Calculated properties

| Compound | Space group | Functional | Remark | Wavenumber of the lowest-lying optical phonon at the Brillouin zone centre (negative if imaginary) [1/cm] |
|---|---|---|---|---|
| hexagonal Mg4IrRhGe2 | P-6m2, hexagonal | PET-OMat-S (machine-learned potential) | - | 79.01 |
| trigonal InB3N4 | P3m1, trigonal | DFT (PBEsol) | - | 112.7 |
| cubic Sc6In2O | Fm-3m, cubic | DFT (PBEsol) | - | 104.6 |
| orthorhombic SrAg4Ge2 | Cmmm, orthorhombic | DFT (PBEsol) | - | 56.33 |
| Fe5Ni6Cu | Cmmm | DFT (PBEsol) | - | 150.0 |
| hexagonal ScAg3Zn2 | P6_3/mmc, hexagonal | DFT (PBEsol) | - | 45.22 |
| orthorhombic VPd5 | Cmmm, orthorhombic | PET-OMat-S (machine-learned potential) | - | 113.4 |
| tetragonal Ho2SbO2 | I4/mmm, tetragonal | MACE-MPA-0 (machine-learned potential) | - | 58.54 |
| monoclinic Ni2Al5 | C2/c, monoclinic | DFT (PBEsol) | - | 110.1 |
| tetragonal HfAsP | P4/nmm, tetragonal | DFT (PBEsol) | - | 63.01 |
| tetragonal ordered FeGe0.5Si0.5 | P4/mmm, tetragonal | DFT (PBEsol) | - | 154.3 |
| Al5NP3As | Imm2 | DFT (PBEsol) | - | 80.39 |
| orthorhombic HfRh6Al5 | Cmmm, orthorhombic | DFT (PBEsol) | - | 116.3 |
| Zr4GeSi | P4/mcc | PET-OMat-S (machine-learned potential) | - | 124.3 |
| rhombohedral Pt2AuSn4 | R-3m, rhombohedral | PET-OMat-S (machine-learned potential) | - | 41.03 |
| monoclinic Ag2HgSiSeTe3 | Cm, monoclinic | DFT (PBEsol) | - | 20.66 |
| monoclinic Ba4TeI4 | C2/m, monoclinic | DFT (r2SCAN) | - | 32.53 |
| tetragonal BaZn2AsSb | P4/nmm, tetragonal | DFT (LDA) | - | 58.43 |
| monoclinic ordered Mg0.25Cd0.75S0.5Te0.5 | Cm, monoclinic | PET-MAD-S 1.6+D3(BJ) (machine-learned potential) | - | 26.74 |
| Ta3C2 | R-3c | DFT (PBEsol) | - | 121.7 |
| tetragonal Sc3ZnAl2 | P4/mmm, tetragonal | SevenNet-l3i5 (machine-learned potential) | doubtful: it relaxed to a cell whose proportions differ from the given one's by over 8% | 102.9 |
| triclinic ordered In0.5Al0.5As0.25Sb0.75 | P1, triclinic | DFT (PBEsol) | - | 33.68 |
| hexagonal SrIn2N2 | P6_3/mmc, hexagonal | PET-MAD-S 1.6+D3(BJ) (machine-learned potential) | - | 33.41 |
| hexagonal Mg3Ir2RhIn3 | P-62m, hexagonal | SevenNet-0 (machine-learned potential) | - | 41.79 |